formula	symmetry	case	functional	computed band gap [eV]
SnPt3Te8	P-3m1	-1% biaxial strain in the (0001) plane	HSE06+D3(BJ)	0.0
hexagonal Sc₃CoIn	P6₃/mmc	uniaxial ε_[11̄00] = -2.4%, ε⊥ = 0	r2SCAN-L	0.0
Cs2CuBrCl6	I4/mmm	+3% shear strain between [001] and [100]	CAM-B3LYP	4.2
In3As2Sb	Immm	+2% biaxial strain in the (001) plane	HSE06	0.0
rhombohedral Mn₂Sb₃	R3̄c	-	PBEsol+DMFT	0.0
tetragonal carbon ditelluride	P4₂/mnm	under an applied pressure of 0.5 GPa	r2SCANh	1.4
VPt7	Fm-3m	-	PBEsol+SOC	0.0
SrAu4Bi4	I4/m	-	HSEsol	0.0
monoclinic PbCdSSe	Cm	-	LDA	0.2
ZrTi7Au2Ag2	I4mm	-	WC	0.0
tetragonal CaAuZn₂Ge	I4mm	-	HSE06	0.0
trigonal VHf₃S₄Te₄	P3m1	sheared by +3.6% between the [112̄0] and [0001] axes	HSE06	0.0
rhombohedral CaMnCl₆	R3̄	-	TPSSh	2.1
rhombohedral Cd₃MgS₂Te₂	R3m	-	r²SCAN	0.6
Sr2CuO2I	R-3m	-	HSE06	4.2
triclinic C₂₀H₁₄F₄O₄	P1̄	under an applied pressure of 2 GPa	HSE06+D3(BJ)	3.5